[HSE06 on r2SCAN geometries] Ce-doped InGaZnO4 (R3m, 25% of In sites substituted, 3.1×10²¹ cm⁻³), crystal with Ga and Zn in separate layers, periodic array of neutral dopants, at the undoped r2SCAN lattice, no spin-orbit coupling (remark: not checked against measurements): share of the conduction band edge on Ce = 1.0 %, spin splitting of the conduction band edge (minority minus majority) = 0.006 eV